First-principles data

According to r2SCAN meta-GGA, Y<sub>2</sub>Fe<sub>3</sub>Al [R-3m] has a maximum atomic magnetic moment μ<sub>max</sub> of 2.59 Bohr magnetons, a μ_0M_s of 0.00 T, a magnitude of the spin polarisation P at the Fermi energy of 0.00 % and an energetic preference for ferromagnetism over the lowest-lying alternative ordering of -83 meV per magnetic atom. At the r2SCAN meta-GGA level, GdCoAl<sub>4</sub> [Pmma] shows a maximum atomic magnetic moment μ<sub>max</sub> of 7.11 Bohr magnetons, a μ_0M_s of 0.00 T, a magnitude of the spin polarisation P at the Fermi energy of 0.00 % and an energetic preference for ferromagnetism over the lowest-lying alternative ordering of -10 meV per magnetic atom. At the r2SCAN meta-GGA level, Na<sub>2</sub>CoO<sub>3</sub> [Cmc2<sub>1</sub>] shows a maximum atomic magnetic moment μ<sub>max</sub> of 2.82 Bohr magnetons, a μ_0M_s of 0.00 T and an energetic preference for ferromagnetism over the lowest-lying alternative ordering of -304 meV per magnetic atom. At the r2SCAN meta-GGA level, SmCoAsO [P4/nmm] (remark: 4f moments left out; the magnetic order is undecided) shows a maximum atomic magnetic moment μ<sub>max</sub> of 0.62 Bohr magnetons, a μ_0M_s of 0.10 T, a magnitude of the spin polarisation P at the Fermi energy of 35 % and an energetic preference for ferromagnetism over the lowest-lying alternative ordering of 0.0 meV per magnetic atom.